First-principles data

With DFT-r2SCAN, we obtain for Pt₃Ca₂O₈ (space group R3̄m) (at 300 K) a lattice thermal conductivity along the a axis within a single 100 nm grain of 15 W/m-K, a b-axis κph within one 100 nm crystallite of 15 W/m-K and an intragranular κ_lat along the c axis (grain size 100 nm) of 6.3 W/m-K.
Calculations on AsSeS (space group P2₁) with r2SCAN+rVV10 yield an average frequency weighted by the As partial VDOS of 160 cm^-1, an average frequency weighted by the Se partial VDOS of 134 cm^-1 and an average frequency weighted by the S partial VDOS of 221 cm^-1.
With r2SCAN + SOC, we obtain for holes in tetragonal CsN3 (space group I4/mcm) (remark: The holes are so heavy that they may hop rather than move in bands, which the calculation assumes) a peak relaxation-time-normalized power factor at 300 K of 22 ×10¹⁰ W/(m K² s), a peak relaxation-time-normalized power factor at 600 K of 25 ×10¹⁰ W/(m K² s) and a peak relaxation-time-normalized power factor at 900 K of 23 ×10¹⁰ W/(m K² s).
With DFT-r2SCAN, we obtain for HfPdBa₂O₆ (space group Fm3̄m) a hole Fröhlich polaron binding energy of 202 meV and a binding energy Eb of the Frohlich electron polaron of 87 meV.